## β-Ga2O3 (010) surface without adsorbates, Cl atom (bonded to 2 Ga of the surface) of reacted SiH2Cl2 (split into SiH2 (on O) and 2 × Cl (on Ga)), adsorbate coverage of 0.73 per nm²
PBEsol ΔSCF on r2SCAN+rVV10 geometries results
remark: not checked against measurements; the surface is metastable, as it has a lower form; other products may be lower
Cl 2p3/2 core-level shift (CLS) from the line of Cl bound to Si in gas-phase SiH2Cl2: -0.93 eV

## clean anatase TiO2(101), Cl atom (bonded to Ta, and to Ti of the surface; one of 2 alike) of intact adsorbed TaCl5, adsorbate coverage of 0.86 per nm²
PBEsol ΔSCF on r2SCAN+rVV10 geometries results
remark: not checked against measurements
Cl 2p3/2 BE shift from the 5-atom average of Cl bonded to Ta in gas-phase TaCl5: -2.01 eV

## Si(100)-(2×1) slab with one NH2 at the same end of every dimer in a row and one H at the opposite end, Cl atom (bonded to Si; one of 6 alike) of intact adsorbed Si2Cl6, adsorbate coverage of 0.85 per nm²
HSE06 ΔSCF on r2SCAN+rVV10 geometries results
remark: not checked against measurements
Cl 2p3/2 core-level shift (CLS) from the line of Cl bound to Si in gas-phase Si2Cl6: -2.96 eV

## clean C54 TiSi2(001) surface, Cl atom (bonded to Ti of the surface; one of 2 alike) of reacted SOCl2 (split into S (on Si and Ti), O (on Si and Ti) and 2 × Cl (on Ti)), adsorbate coverage of 0.64 per nm²
r2SCAN ΔSCF on r2SCAN+rVV10 geometries results
remark: not checked against measurements; the thin slab distorts; the surface is metastable, as it has a lower form; other products may be lower
Cl 2p3/2 binding energy shift relative to Cl bonded to S in gas-phase SOCl2 (work function of the adsorbate-free surface added): -4.72 eV
Cl 2p3/2 BE shift, initial-state part (adsorbate-free surface WF added, reference: Cl bonded to S in gas-phase SOCl2): -2.26 eV
Cl 2p3/2 BE shift due to final-state effects, referenced to Cl bound to S in SOCl2 vapor (WF of the adsorbate-free surface added to the BE): -2.46 eV

## clean monoclinic ZrO2(-111) surface, Cl atom (bonded to Ti) of intact adsorbed TiCl4, adsorbate coverage of 0.75 per nm²
r2SCAN ΔSCF on r2SCAN+rVV10 geometries results
remark: not checked against measurements
Cl 2p3/2 core-level shift (CLS) from the line of Cl bound to Ti in gas-phase TiCl4: -1.86 eV
initial-state contribution to the chlorine 2p3/2 chemical shift from chlorine bonded to titanium in TiCl4 vapour: -0.70 eV
final-state effect on the Cl 2p3/2 core-electron binding energy shift from Cl bonded to Ti in gaseous TiCl4: -1.16 eV

## hydroxylated m-HfO2(001) at a bridging OH coverage of 7.6 nm⁻², Cl atom (bonded to Hf of the surface; accepting an H bond from O) of reacted HCl (split into Cl (on Hf) and H (on O)), adsorbate coverage of 0.95 per nm²
HSE06 ΔSCF on r2SCAN+rVV10 geometries results
remark: not checked against measurements; other products may be lower
Cl 2p3/2 core-level shift (CLS) from the line of Cl bound to H in gas-phase HCl: -4.26 eV

## H–Ge(111) (one Ge–H bond per top-layer atom), Cl atom (in ClMoO2; bonded to Mo) of the adsorbed product of the step Ge-H* + MoO2Cl2 → Ge-MoO2Cl* + HCl, adsorbate coverage of 0.80 per nm²
HSE06 ΔSCF on r2SCAN+rVV10 geometries results
remark: not checked against measurements; the product may have lower forms; less sure, as electrons probably drifted into a level that the hole pulls down
Cl 2p3/2 core-level shift (CLS) from the line of Cl bound to Mo in gas-phase MoO2Cl2: -2.52 eV

## fluorinated bixbyite Y2O3(111) slab with 3.1 bridge-site F atoms per nm² of surface, Cl atom (bonded to 2 Y of the surface) of reacted SiMe3Cl (split into C3H9Si (on O) and Cl (on Y)), adsorbate coverage of 0.52 per nm²
PBEsol ΔSCF on r2SCAN+rVV10 geometries results
remark: not checked against measurements; other products may be lower
Cl 2p3/2 core-electron binding energy (CEBE) shift referenced to Cl attached to Si in an isolated Si(CH3)3Cl molecule: -2.33 eV

## wurtzite ZnO(10-10) bearing 11.9 F per nm² after fluorination, Cl atom (in Cl3Zr; bonded to Zr, and to Zn of the surface) of reacted ZrCl4 (split into Cl3F2Zr (with F2 from the slab, on O and Zn) and Cl (on Zn)), adsorbate coverage of 0.75 per nm²
r2SCAN ΔSCF on r2SCAN+rVV10 geometries results
remark: not checked against measurements; the surface is metastable, as it has a lower form; other products may be lower
Cl 2p3/2 core-level shift (CLS) from the line of Cl bound to Zr in gas-phase ZrCl4: -0.02 eV
initial-state contribution to the chlorine 2p3/2 chemical shift from chlorine bonded to zirconium in ZrCl4 vapour: 1.18 eV
final-state effect on the Cl 2p3/2 core-electron binding energy shift from Cl bonded to Zr in gaseous ZrCl4: -1.20 eV

## bare cubic TaN(100), distorted, Cl atom (bonded to B) of intact adsorbed BCl3, coverage 0.65 per nm²
PBEsol ΔSCF on r2SCAN+rVV10 geometries results
remark: not checked against measurements; the thin slab distorts; the surface is metastable, as it has a lower form; the slab is probably too thin, so it may be 0.4 eV off; a bond of the surface opens
Cl 2p3/2 binding energy shift relative to Cl bonded to B in gas-phase BCl3 (work function of the adsorbate-free surface added): -3.16 eV

## bare MgO(100), Cl atom (bonded to Ta) of intact adsorbed TaCl5, coverage 0.71 per nm²
HSE06 ΔSCF on r2SCAN+rVV10 geometries results
remark: not checked against measurements; a bond of the surface opens
Cl 2p3/2 BE shift from the 5-atom average of Cl bonded to Ta in gas-phase TaCl5: -3.06 eV

## AlN(0001), with three F for every four top Al atoms, Cl atom (bonded to Al of the surface) of reacted SiMe3Cl (split into C3H9Si (on F) and Cl (on Al)), coverage 1.00 per nm²
PBEsol ΔSCF on r2SCAN+rVV10 geometries results
remark: not checked against measurements; the slab has an unscreened polarization field; other products may be lower
Cl 2p3/2 core-electron binding energy (CEBE) shift referenced to Cl attached to Si in an isolated Si(CH3)3Cl molecule: -0.60 eV

## Cu2O(111) (clean surface), Cl atom (in C3H7Cl2Si; bonded to Si) of reacted Si(nPr)Cl3 (split into C3H7Cl2Si (on Cu and O) and Cl (on Cu)), adsorbate coverage of 0.81 per nm²
HSE06 ΔSCF on r2SCAN+rVV10 geometries results
remark: not checked against measurements; another termination may be more stable; the surface is metastable, as it has a lower form; includes a rearrangement of the slab; other products may be lower
ΔEB(Cl 2p3/2) vs. gas-phase Si(nPr)Cl3 Cl bonded to Si: -0.81 eV

## bare Ta(110), Cl atom (in Cl3Hf; bonded to Hf, and to 3 Ta of the surface; one of 2 alike) of the adsorbed product of the step HfCl4 → HfCl3* + Cl*, coverage 0.81 per nm²
r2SCAN ΔSCF on r2SCAN+rVV10 geometries results
remark: not checked against measurements; the product may have lower forms
Cl 2p3/2 binding energy shift relative to Cl bonded to Hf in gas-phase HfCl4 (work function of the adsorbate-free surface added): -0.95 eV
Cl 2p3/2 BE shift, initial-state part (adsorbate-free surface WF added, reference: Cl bonded to Hf in gas-phase HfCl4): 1.92 eV
Cl 2p3/2 BE shift due to final-state effects, referenced to Cl bound to Hf in HfCl4 vapor (WF of the adsorbate-free surface added to the BE): -2.87 eV

## α-Al2O3 with a hydroxylated (1-102) facet carrying terminal OH at 4.1 nm⁻² and bridged OH at 4.1 nm⁻², Cl atom (bonded to Hf, and to Al of the surface; accepting an H bond from O; one of 2 alike) of intact adsorbed HfCl4, adsorbate coverage of 0.82 per nm²
HSE06 ΔSCF on r2SCAN+rVV10 geometries results
remark: not checked against measurements; a bond of the surface opens
Cl 2p3/2 core-level shift (CLS) from the line of Cl bound to Hf in gas-phase HfCl4: -2.51 eV

## bare Rh(111), Cl atom (bonded to Mo, and to Rh of the surface; one of 2 alike) of intact adsorbed MoOCl4, coverage 1.01 per nm²
RPBE ΔSCF on r2SCAN+rVV10 geometries results
remark: not checked against measurements; at best metastable, as a reacted form is lower
Cl 2p3/2 binding energy shift relative to Cl bonded to Mo in gas-phase MoOCl4 (work function of the adsorbate-free surface added): -2.38 eV